First-principles data

Crystal; Space group; Case; Functional; Electronic DOS in a window of about ±0.4 eV centered on the Fermi energy [states/eV per atom]
Hf2TaAu; P4/mmm; Mn substituting for Ta, 1 in 8; PBEsol; 0.927
WMo2SnS8; P3m1; neutral interstitial O, 36-atom cell; HSE06; 0.039
Rh7Pt5; C2/m; -; r2SCAN; 1.473
SrPdSn3; I4mm; Zr dopant on a Sr site, 1 in 5; r2SCAN+SOC; 0.358